MgScPdIn (F-43m) by PET-MAD-S 1.6 (machine-learned potential) => Hill shear modulus 32.12 GPa, Hill-averaged Young's modulus 84.84 GPa, elastic stiffness coefficient c11 100.2 GPa, elastic stiffness coefficient c12 68.13 GPa, elastic stiffness coefficient c44 51.04 GPa, Voigt-Reuss-Hill Poisson ratio ν_VRH 0.321
MgYZn₄ (Immm, No. 71) by MACE-MPA-0 (machine-learned potential) => Hill shear modulus 31.07 GPa, Hill-averaged Young's modulus 79.13 GPa, Voigt-Reuss-Hill Poisson ratio ν_VRH 0.273, longitudinal wave velocity of the polycrystalline aggregate 4.266 km s⁻¹, polycrystalline shear wave velocity 2.383 km s⁻¹, ΘD (elastic) 296.2 K
Co₇Au (Fm-3m, No. 225) by EAM (force field) => Hill shear modulus 53.93 GPa, Hill-averaged Young's modulus 146.5 GPa, elastic stiffness coefficient c11 208.0 GPa, elastic stiffness coefficient c12 154.9 GPa, elastic stiffness coefficient c44 86.37 GPa, Voigt-Reuss-Hill Poisson ratio ν_VRH 0.358
Cu₂GaGe₃ (P-4m2, No. 115) by MACE-MPA-0 (machine-learned potential) => Hill shear modulus 10.47 GPa, Hill-averaged Young's modulus 29.84 GPa, elastic stiffness coefficient c11 80.47 GPa, elastic stiffness coefficient c12 65.87 GPa, elastic stiffness coefficient c13 53.33 GPa, elastic stiffness coefficient c33 91.36 GPa
In₃GaTe₂Se₂ (R3m, No. 160) by PET-MAD-S 1.6+D3(BJ) (machine-learned potential) => Hill shear modulus 15.45 GPa, Hill-averaged Young's modulus 39.07 GPa, elastic stiffness coefficient c11 65.40 GPa, elastic stiffness coefficient c12 21.03 GPa, elastic stiffness coefficient c13 12.94 GPa, elastic stiffness coefficient c33 36.96 GPa
FeScF6 (R-3) by DFT-PBEsol => Hill shear modulus 25.07 GPa, Hill-averaged Young's modulus 45.75 GPa, elastic stiffness coefficient c11 45.64 GPa, elastic stiffness coefficient c12 -26.02 GPa, elastic stiffness coefficient c13 9.28 GPa, elastic stiffness coefficient c33 68.96 GPa
Cd2ZrO4 (Pbam) by DFT-PBEsol => Hill shear modulus 43.32 GPa, Hill-averaged Young's modulus 116.1 GPa, Voigt-Reuss-Hill Poisson ratio ν_VRH 0.340, longitudinal wave velocity of the polycrystalline aggregate 5.063 km s⁻¹, polycrystalline shear wave velocity 2.493 km s⁻¹
MgAgInAl (Cm, No. 8) by MACE-MPA-0 (machine-learned potential) => Hill shear modulus 16.86 GPa, Hill-averaged Young's modulus 45.52 GPa, elastic stiffness coefficient c11 82.43 GPa, elastic stiffness coefficient c12 47.83 GPa, elastic stiffness coefficient c13 33.15 GPa, elastic stiffness coefficient c33 68.10 GPa